Simulation summary

PBE+D3(BJ) predicts that a 2D form of S4SnV (P2/m, monoclinic) (1 layer) has an average DOS within approximately ±0.2 eV of the Fermi level of 0.434 states/eV per atom, a spin polarization P close to the Fermi level of 67.94 % and a maximum site-projected spin moment of 0.798 Bohr magnetons.
r²SCAN gives Al6CuNi2Pt (P3m1, trigonal) an average DOS within approximately ±0.2 eV of the Fermi level of 0.202 states/eV per atom.
PBE predicts that a (0001) thin film of Si2Ta (about 9 Å thick) has an average DOS within approximately ±0.2 eV of the Fermi level of 0.798 states/eV per atom.
PBE predicts that the (001) facet of fcc Ag (8.1 Å film) has an average DOS within approximately ±0.2 eV of the Fermi level of 0.284 states/eV per atom.
PBEsol gives the (001) facet of tetragonal F2Pd (3.5 Å film) (remark: doubtful) an average DOS within approximately ±0.2 eV of the Fermi level of 0.436 states/eV per atom.
LDA predicts that a 2D form of CuO2Sn (P4mm, tetragonal) (3 layers) (remark: doubtful) has an average DOS within approximately ±0.2 eV of the Fermi level of 0.376 states/eV per atom.
r²SCAN gives the (001) facet of Te (Pm-3m, cubic) (16.0 Å film) an average DOS within approximately ±0.2 eV of the Fermi level of 0.590 states/eV per atom.
PBEsol predicts that the (010) facet of marcasite FeTe2 (9.2 Å film) (remark: doubtful) has an average DOS within approximately ±0.2 eV of the Fermi level of 0.892 states/eV per atom.
PBE predicts that a 2D form of HfSTe (P6_3mc, hexagonal) (4 layers) (remark: doubtful) has an average DOS within approximately ±0.2 eV of the Fermi level of 0.297 states/eV per atom.
PBE gives a (110) thin film of AlNi (about 8 Å thick) an average DOS within approximately ±0.2 eV of the Fermi level of 0.529 states/eV per atom.
LDA gives the (001) facet of cubic CTi2 (6.4 Å film) an average DOS within approximately ±0.2 eV of the Fermi level of 0.776 states/eV per atom.
r²SCAN gives the (110) facet of Al2CoCu (P4/mmm, tetragonal) (6.1 Å film) an average DOS within approximately ±0.2 eV of the Fermi level of 0.650 states/eV per atom.
LDA predicts that the (100) surface of PdZnAl4 (I422) (6.2 Å film) (remark: doubtful) has an average DOS within approximately ±0.2 eV of the Fermi level of 0.491 states/eV per atom.
PBEsol predicts that the (111) facet of GeMn3 (Pm-3m, cubic) (8.3 Å film) (remark: doubtful) has an average DOS within approximately ±0.2 eV of the Fermi level of 1.336 states/eV per atom and a spin polarization P close to the Fermi level of 18.17 %.
WC gives CuNi (C2/m, monoclinic) an average DOS within approximately ±0.2 eV of the Fermi level of 1.049 states/eV per atom, an average electron speed at the Fermi level of 2.413 10⁵ m/s, a spin polarization P close to the Fermi level of -47.05 % and a maximum site-projected spin moment of 0.250 Bohr magnetons.
LDA predicts that the (100) facet of HgTe (I-4m2, tetragonal) (5.9 Å film) has an average DOS within approximately ±0.2 eV of the Fermi level of 0.408 states/eV per atom.
r²SCAN predicts that Sn3Y (Pm-3m, cubic) (remark: doubtful) has an average DOS within approximately ±0.2 eV of the Fermi level of 0.443 states/eV per atom.
WC gives the (100) facet of AgIn (C2/m, monoclinic) (7.2 Å film) (remark: doubtful) an average DOS within approximately ±0.2 eV of the Fermi level of 0.475 states/eV per atom.
LDA gives AsFeGaMn (P2_1, monoclinic) an average DOS within approximately ±0.2 eV of the Fermi level of 0.747 states/eV per atom, a spin polarization P close to the Fermi level of -48.29 % and a maximum site-projected spin moment of 1.759 Bohr magnetons.
PBE predicts that the (001) facet of Al4Ni3 (C2/m, monoclinic) (13.7 Å film) has an average DOS within approximately ±0.2 eV of the Fermi level of 0.544 states/eV per atom.
PBEsol gives the (100) facet of FeB-type HfSi (17.2 Å film) an average DOS within approximately ±0.2 eV of the Fermi level of 0.427 states/eV per atom.
PBE predicts that the (001) facet of body-centered cubic Mo (4.7 Å film) has an average DOS within approximately ±0.2 eV of the Fermi level of 2.184 states/eV per atom.
PBEsol gives the (110) facet of CSi3 (Imm2, orthorhombic) (6.5 Å film) an average DOS within approximately ±0.2 eV of the Fermi level of 0.244 states/eV per atom.
LDA (VWN) gives the (0001) surface of hcp Pb (P63/mmc) (8.8 Å film) an average DOS within approximately ±0.2 eV of the Fermi level of 0.936 states/eV per atom.
PBE+D3(BJ) gives the (110) facet of GeLi2Zn (F-43m, cubic) (8.6 Å film) an average DOS within approximately ±0.2 eV of the Fermi level of 0.101 states/eV per atom.
PBEsol gives BCTi2 (P2_1/m, monoclinic) an average DOS within approximately ±0.2 eV of the Fermi level of 0.412 states/eV per atom.
LDA gives Ga2GeTe4 (R3m, rhombohedral) (remark: doubtful) an average DOS within approximately ±0.2 eV of the Fermi level of 0.301 states/eV per atom.
PBE predicts that the (311) facet of fcc Ni (5.2 Å film) has an average DOS within approximately ±0.2 eV of the Fermi level of 1.668 states/eV per atom, a spin polarization P close to the Fermi level of -77.92 % and a maximum site-projected spin moment of 0.762 Bohr magnetons.
PBE predicts that Ge2Hf (Cmcm, orthorhombic) has an average DOS within approximately ±0.2 eV of the Fermi level of 0.268 states/eV per atom.
PBEsol predicts that the (001) facet of cubic CZr (14.0 Å film) has an average DOS within approximately ±0.2 eV of the Fermi level of 0.163 states/eV per atom.
rVV10 predicts that the (110) facet of Hf2NiRu (Fm-3m, cubic) (4.5 Å film) has an average DOS within approximately ±0.2 eV of the Fermi level of 0.798 states/eV per atom.
rSCAN gives MoW5 (Cmmm, orthorhombic) an average DOS within approximately ±0.2 eV of the Fermi level of 0.439 states/eV per atom.